Calculated properties

GGA-PBE predicts that cubic Cr3Sb4O6F6 (I23) has a volume of 15.2 Å3/atom.
r2SCAN+rVV10 gives NH4HCO2 (Pc) a volume of 8.3 Å3/atom.
r2SCAN+rVV10 predicts that MnU2N2 (I4/mmm) has a magnetization M of 0.11 Bohr magnetons per atom.
r2SCAN+rVV10 predicts that rhombohedral AgRuO3 (R-3c) has a volume of 12.5 Å3/atom.
r2SCAN+U gives tetragonal barium iron molybdate (I4/mmm) a formation energy per atom of -2.55 eV per atom.
an independent-particle absorption spectrum (r2SCAN, shifted to HSE06's gap) gives rhombohedral lanthanum gallate (gap: HSE06, wavelength: 589, thickness: 500) a calculated offset of the absorption edge above Eg of 0.19 eV, a n at 589 nm of 2.10 and an optical anisotropy Δn (589 nm) of 0.048.
In the lab, CuP2 (P21/c) shows a formation enthalpy of -121 kJ/mol, or -0.418 eV/atom (298 K). HSE gives monoclinic copper diphosphide (P2_1/c) a formation energy per atom of -0.19 eV per atom.
Experiment gives BaCeO3 (Pnma) a formation enthalpy of -1686.5 kJ/mol (298.15 K, calorimetry). r²SCAN predicts that BaCeO3 (Imma) has a formation energy per atom of -3.43 eV per atom.
r2SCAN+U predicts that rhombohedral Ni9O8F2 (R-3m) has a volume of 9.6 Å3/atom.
r²SCAN predicts that orthorhombic BaMnCuAs2 (Cccm) has a density of 6.09 g/cm^3, a decomposition energy ΔEd (compound minus competing phases) of 28 meV atom⁻¹, an E_coh of 3.76 eV per atom and a DOS at the Fermi level of 0.27 per eV per atom.
vdW-DF3-opt2 gives GeSbAsTe (R3m) a formation energy per atom of -0.03 eV per atom.
r²SCAN predicts that MnCoP (P4/nmm) has a formation energy per atom of -0.60 eV per atom.
r²SCAN predicts that CdI2-type manganese(II) iodide has a volume of 35.5 Å3/atom.
r²SCAN predicts that tetragonal SrOs2P2 (I4/mmm) has a modulus of elasticity in shear of 52 GPa and an elastic modulus of 134 GPa.
r2SCAN+U gives monoclinic Ba2NiPoO6 (C2/m) a volume of 14.8 Å3/atom.
r2SCAN+rVV10 gives hexagonal PdAs (P6_3/mmc) a formation energy per atom of -0.30 eV per atom.
r²SCAN gives orthorhombic HfIr2 (Pnma) a magnetization M of 0.00 Bohr magnetons per atom.
r²SCAN predicts that rhombohedral potassium metaarsenate (R-3) has a formation energy per atom of -1.66 eV per atom.
r²SCAN gives cubic Lu3In (Pm-3m) a volume of 26.2 Å3/atom.
HSEsol gives monoclinic LiMg2AlTe4 (Pc) a formation energy per atom of -0.92 eV per atom.
r²SCAN predicts that orthorhombic Li3TaS4 (Pmn2_1) has a volume of 18.0 Å3/atom.
HSE gives monoclinic Ca2AlTaO6 (P2_1/c) a calculated energy band gap of 5.91 eV.
HSE gives MgBeH4 (C2221) a calculated minimum vertical gap between the valence and conduction bands of 6.38 eV, a density of 0.97 g/cm^3 and a decomposition energy ΔEd (compound minus competing phases) of 25 meV atom⁻¹.
r²SCAN predicts that monoclinic Sr5CuF12 (C2/m) has a volume of 15.7 Å3/atom.